Calculated properties

Calculations on a Li substitutional on Zn next to a Zn vacancy in wurtzite zinc monoxide (P6_3mc, No. 186) (charge -2, spin 1/2, about C1 symmetry, nucleus: Zn with 4 O at 1.93 to 1.98 Å, 1.97 Å from the atom with the most spin) with PBEsol on HSE06 geometries yield a ⁶⁷Zn electric quadrupole coupling e²qQ/h of 4.92 MHz and a Voronoi spin population of the atom of 0.019 electrons.